Task: estimate the hybrid DFT (HSE06) result for self-trapped holes (a peroxide at charge +2) in amorphous In-Zn oxide (In:Zn = 1:2) (on atoms within a few Å of an O site at the top of the valence band, originally bonded to Zn at 1.91 Å, Zn at 2.00 Å, In at 2.11 Å, Zn at 2.40 Å, Fermi level at the conduction band minimum, against the perfect film) (remark: a learned potential made the glass; not checked against measurements, and a related check on crystals missed; one site in one model).
Answer: E_f (q = +2) 2.47 eV

Task: estimate the optB88-vdW//rev-vdW-DF2 result for N-precovered Ru(0001) (3.9 N per nm²) with adsorbed CH₃C(C)CH (supercell area of 1.02 nm²) (remark: the same calculation in rev-vdW-DF2 missed its lab check on clean surfaces; the layer rearranges into a higher form than its reference, and a lower one may exist; the search may have missed a lower arrangement of the layer).
Answer: E_f (vs. CH₄(g), H₂(g)) 3.67 eV and adsorption energy difference from the bare surface (positive if weaker) 0.65 eV